Ni3RuY4 (110) (#123) (d_slab = 7.1 Å) was studied in SOGGA (remark: doubtful: it includes the strain energy of another functional's geometry), where its surface energy equals 1.52 J/m^2.

Within DFT-PBEsol, NiSrGe2 (100) (#65) (d_slab = 8.3 Å) (remark: doubtful: the cells may differ in a second way, such as a distortion that only some of them made, so their differences needn't come from the stated change) is found to have a surface energy of 0.94 J/m^2.

The (110) surface of TiMo8 (I4/mmm) (13.3 Å film) was studied in PET-OMat-S (machine-learned potential), where its surface energy equals 2.80 J/m^2.

IrZr3 (101) (#121) (d_slab = 12.5 Å) was studied in HISS (remark: doubtful: it includes the strain energy of another functional's geometry), where its surface energy equals 1.93 J/m^2.

PbSrSe2 (110) (#123) (d_slab = 9.2 Å) was studied in DFT-r2SCAN (remark: doubtful), where its surface energy equals 0.29 J/m^2.

Within DFT-HSE06, the (110) surface of Nb2RhCo (P4/mmm) (5.9 Å film) (remark: doubtful: it includes the strain energy of another functional's geometry) is found to have a surface energy of 2.59 J/m^2.

Zn3YCa2 (110) (#123) (d_slab = 7.6 Å) was studied in PET-OMAD-S (machine-learned potential), where its surface energy equals 0.77 J/m^2.

Ru2ZrSi2 (100) (#139) (d_slab = 8.1 Å) was studied in vdW-DF-cx (remark: doubtful: it includes the strain energy of another functional's geometry), where its surface energy equals 2.76 J/m^2.